Formula  Functional  Remark  Base-10 logarithm of the doping limit per cm³
SnS with 10^19.5 potassium dopant atoms per cubic centimetre, synthesized at 650 °C with the anion share set to 1  VASP (PBEsol with hybrid band edges)  in holes, at the solubility limit  20.00
SnSe with 10^19.75 sodium dopant atoms per cubic centimetre, synthesized at 500 °C with the anion share set to 1  VASP (PBEsol)  in holes, at the solubility limit  20.64